TiMo2 [I4/mmm, no. 139], (110) facet, 4.4 Å film by DFT (LDA) (remark: doubtful: it includes the strain energy of another functional's geometry) → surface energy γ 3.0 J/m^2
PbCd2SeTe2 [Cm], (010) surface, 4.5 Å film by DFT (LDA) (remark: doubtful: it includes the strain energy of another functional's geometry) → surface energy γ 0.3 J/m^2
Ti4Co [I4/m, no. 87], (100) facet, 10.5 Å film by DFT-r2SCAN → surface energy γ 2.2 J/m^2
TaNb7 [I4/mmm, no. 139], (100) facet, 11.6 Å film by DFT-PBEsol → surface energy γ 2.4 J/m^2
silver gallium telluride [P21/c, no. 14], (100) facet, 7.6 Å film by BEEF-vdW (remark: doubtful: it includes the strain energy of another functional's geometry) → surface energy γ 0.1 J/m^2
Sr3In2Sn2 [Immm, no. 71], (100) facet, 11.4 Å film by SG4 (remark: doubtful: it includes the strain energy of another functional's geometry) → surface energy γ 0.8 J/m^2
Ti4AuIn3 [P4/mmm, no. 123], (110) facet, 4.2 Å film by HISS (remark: doubtful: it includes the strain energy of another functional's geometry) → surface energy γ 1.5 J/m^2
ScNi2Ge2 [I4/mmm, no. 139], (100) facet, 7.7 Å film by DFT-PBEsol → surface energy γ 1.7 J/m^2